{"compound": "bixbyite lanthanum(III) oxide", "system": "phosphorus-for-lanthanum substitution, on the 8a site with 6 O neighbours at a mean 2.45 Å", "method": "r2SCAN with HSE06 band edges", "remark": "r2SCAN misplaces the host's 4f levels; the host's gap may be too narrow", "E(2+/0) - E_VBM [eV]": 3.28, "E_CBM - E(2+/0) [eV]": 1.64}
{"compound": "gaseous RhCl2", "system": "name: rhodium dichloride", "method": "binary-encounter-Bethe (BEB) theory on G0W0 levels//ωB97X-D3(BJ)", "remark": "not checked against measurements", "total electron-impact ionization cross section at the peak [Å²]": 12.5, "electron ionization (EI) cross-section peak energy [eV]": 72}